{"formula": "atomic F adsorbed on bare wurtzite ZnO(10-10)", "case": "surface concentration 0.75E14 cm-2", "xc": "r²SCAN+rVV10", "remark": "a self-trapped state could be lower; the gap nearly closes, so it's sensitive to the cell and method", "minimum F-Zn distance between adsorbate F and surface Zn [Å]": 1.99}
{"formula": "SF₆/amorphous InGaZnO₄ adsorption system with a bare substrate", "case": "coverage 0.86 × 10¹⁴ cm⁻², molecular state", "xc": "r²SCAN+rVV10", "remark": "one small patch, and a learned potential made the glass", "minimum F-Zn distance between adsorbate F and surface Zn [Å]": 2.39, "maximum adsorption-induced S–F bond length change [Å]": 0.036}